Simulation summary

According to r2SCAN+D3(BJ), Ti8SnGeN4O2 (Imm2) (-1.2% biaxial strain in the (001) plane) has a density of states N(E) averaged over approximately EF ± 0.4 eV of 0.489 states/eV per atom.
According to r2SCAN+D3(BJ), C6H10Te6 (C2) (at 6 GPa) has a density of states N(E) averaged over approximately EF ± 0.4 eV of 0.148 states/eV per atom.